DFT results

Q: What does MN15-L give for GeTiO4 [Pmmm]?
A: The computed direct band gap is 2.483 eV.

Q: What does evGW0@r²SCAN give for SnRbSe2F [P2_1/m]?
A: The computed direct band gap is 2.399 eV.